Benchmark for MnNb3S6 (P6322)

### Resistivity at 300 K
| source | value | notes |
|---|---|---|
| experiment | 150 μΩ cm | 298 K, layered crystal |
| DFT-PBEsol | 88 μΩ cm | calculated |

### Band gap
| source | value | notes |
|---|---|---|
| experiment | 0 eV | metallic, no gap |
| hybrid DFT (HSE06) | 0.00 eV | calculated |
| DFT (r2SCAN) | 0.00 eV | calculated |
| r2SCAN+rVV10 | 0.00 eV | calculated |
| DFT-PBE | 0.00 eV | calculated |

### Lattice constant a
| source | value | notes |
|---|---|---|
| experiment | 5.782 Å | ordered 2s-NbS2 superstructure, X-ray powder diffraction |
| DFT (r2SCAN) | 5.823 Å | calculated |